Simulation summary

amorphous gallium zinc oxide with an atomic Ga:Zn ratio of 1:2, Zn atom (bonded to 4 O; 3.82 Å from the defect) at an O vacancy holding two H (charge 0; as two H on metals; the missing O was bonded to 1 Ga and 3 Zn; nearest metals Zn at 2.0 Å, Ga at 2.2 Å, Zn at 2.3 Å, Zn at 2.3 Å and Ga at 3.3 Å) / r²SCAN (remark: not checked against measurements; a learned potential made the glass; with the core hole its sign may differ) / initial-state Zn 1s binding-energy shift (relative to its element's mean in the defect-free film) -0.03 eV / initial-state Zn 1s binding-energy shift (relative to the same atom without the defect) 0.14 eV